(112̄0) hexagonal Co surface in P6/mmm, No. 191, 9.7 Å thick film by DFT (PBEsol) -> magnetic moment 1.67 μ_B/atom
(101) tetragonal MnCo₄Al₅ surface in P4/mmm, No. 123, 11.1 Å thick film by r2SCAN meta-GGA (remark: doubtful) -> magnetic moment 0.48 μ_B/atom
tetragonal MnFe₂Co₃ in P4/mmm, No. 123 by HSE06 hybrid DFT -> magnetic moment 2.35 μ_B/atom
orthorhombic Fe₆Co₂Pt in Immm, No. 71 by DFT (PBEsol) -> magnetic moment 2.21 μ_B/atom
(101̄0) hexagonal Ta₂RuFe₃ surface in P6₃/mmc, No. 194, 12.4 Å thick film by DFT (PBEsol) (remark: doubtful) -> magnetic moment 0.42 μ_B/atom
cubic MnFe₂Ga in Fm3̄m, No. 225 by r2SCAN meta-GGA (remark: not the ground state) -> magnetic moment 1.62 μ_B/atom
tetragonal USbS in P4/nmm, No. 129 by DFT-LDA -> magnetic moment 0.83 μ_B/atom
Ni4ZnO5 in Immm, (001) surface, 21.9 Å film by DFT (PBEsol) (remark: not the ground state; doubtful: the cells may be in different spin or electronic states, so their differences needn't come from the stated change) -> magnetic moment 0.50 μ_B/atom
Ir2MnTe6, (010) film, about 8 Å thick (on the ordered crystal's own axes), with Ru for the outermost Ir by HSE06 hybrid DFT -> magnetic moment 0.37 μ_B/atom
EuSnF7 in P21, (100) surface, 11.8 Å film by SOGGA -> magnetic moment 0.67 μ_B/atom
tetragonal Fe₆NiPt in P4/mmm, No. 123 by DFT-LDA -> magnetic moment 2.10 μ_B/atom
monoclinic Mn₂Ti₃O₈ in C2/m, No. 12 by DFT (PBEsol) (remark: not the ground state) -> magnetic moment 0.77 μ_B/atom
W₃Al₈, slab cut parallel to the (100) plane, ~13 Å slab cut parallel to {320} of the tetragonal parent structure, with Co occupying the outermost Al sites by DFT (PBEsol) -> magnetic moment 0.08 μ_B/atom
RuIr₂Co, slab cut parallel to the (100) plane, film thickness ca. 8 Å, Miller indices {110} referred to the underlying tetragonal lattice by DFT (PBEsol) (remark: doubtful) -> magnetic moment 0.06 μ_B/atom
(100) tetragonal Sr₂MnTeO₆ surface in I4/m, No. 87, 5.6 Å thick film by r2SCAN meta-GGA (remark: not the ground state) -> magnetic moment 0.30 μ_B/atom
orthorhombic FeGeOSe in Pca2₁, No. 29, 2D sheet, 2L by r2SCAN meta-GGA (remark: not the ground state) -> magnetic moment 1.00 μ_B/atom
triclinic Ir₄Pt₄CuNi₅ in P1̄, No. 2 by r2SCAN meta-GGA -> magnetic moment 0.48 μ_B/atom
(100) tetragonal KMoPO₅Cl surface in P4/nmm, No. 129, 6.4 Å thick film by HISS -> magnetic moment 0.11 μ_B/atom
UO₂Cl, 2D sheet by r2SCAN meta-GGA -> magnetic moment 0.25 μ_B/atom
monoclinic Hf₂VTe₆ in C2/m, No. 12 by r2SCAN meta-GGA -> magnetic moment 0.20 μ_B/atom
MnFeGa in I4mm, (110) surface, 7.3 Å film by DFT (PBEsol) (remark: doubtful: the cells may be in different spin or electronic states, so their differences needn't come from the stated change) -> magnetic moment 0.41 μ_B/atom
Fe₄Ge, slab cut parallel to the (110) plane, thickness ~9 Å, Co replacing the outermost Fe atoms by HSEsol -> magnetic moment 2.09 μ_B/atom
rhombohedral MgMnIn₄Se₈ in R3m, No. 160 by SCAN+rVV10 -> magnetic moment 0.36 μ_B/atom
rhombohedral Sc₂MnMoO₆ in R3, No. 146 by DFT (PBEsol) (remark: doubtful) -> magnetic moment 0.30 μ_B/atom